[DFT (PBE)] monoclinic PdCoSi2 in P2_1/m: average DOS within approximately ±0.2 eV of the Fermi level = 0.323 states/eV per atom
[r2SCAN meta-GGA] hexagonal Ni6GeSi2 in P-62m: average DOS within approximately ±0.2 eV of the Fermi level = 0.395 states/eV per atom
[DFT-LDA] hexagonal Ru2CO in P-6m2: average DOS within approximately ±0.2 eV of the Fermi level = 0.898 states/eV per atom
[DFT (PBEsol)] Ce3Hg in I4/mmm: average DOS within approximately ±0.2 eV of the Fermi level = 3.400 states/eV per atom, mean Fermi velocity ⟨vF⟩ = 1.563 10⁵ m/s, spin polarization near the Fermi level = 23.61 %, maximum local spin moment = 0.353 Bohr magnetons
[PW91] cubic magnesium stannide (Mg2Sn) in Fm-3m, fixed Mg2Pb cell: average DOS within approximately ±0.2 eV of the Fermi level = 0.092 states/eV per atom
[r2SCAN meta-GGA] orthorhombic GaIn2S3 in Immm: average DOS within approximately ±0.2 eV of the Fermi level = 0.273 states/eV per atom
[DFT-LDA] orthorhombic NiFe3B2 in Fmm2, uniaxial ε_[001] = -3%, ε⊥ = 0: average DOS within approximately ±0.2 eV of the Fermi level = 0.893 states/eV per atom, spin polarization near the Fermi level = -23.49 %, maximum local spin moment = 1.873 Bohr magnetons
[DFT (PBE)] monoclinic Ni2IrPtSi4 in Pm: average DOS within approximately ±0.2 eV of the Fermi level = 0.245 states/eV per atom
[DFT (PBEsol)] tetragonal RuPbO3 in I4/mcm: average DOS within approximately ±0.2 eV of the Fermi level = 0.617 states/eV per atom, spin polarization near the Fermi level = -35.40 %, maximum local spin moment = 0.704 Bohr magnetons
[r2SCAN meta-GGA] rhombohedral Si4GeSn3 in R3m, ε_biax = +0.8% in the (0001) plane: average DOS within approximately ±0.2 eV of the Fermi level = 0.139 states/eV per atom
[TPSS] Hf2NO in R-3m: average DOS within approximately ±0.2 eV of the Fermi level = 0.401 states/eV per atom, mean Fermi velocity ⟨vF⟩ = 7.011 10⁵ m/s
[MS2] cubic CuRu2 in Fm-3m, fixed Al2Cu cell: average DOS within approximately ±0.2 eV of the Fermi level = 1.629 states/eV per atom, mean Fermi velocity ⟨vF⟩ = 3.218 10⁵ m/s